Computed values

Crystal  Symmetry  System  Theory  Magnetic moment per atom [Bohr magnetons per atom]
orthorhombic CdMnSSe  Pmm2  on the lattice of CdZnSSe  DFT-PBEsol  1.23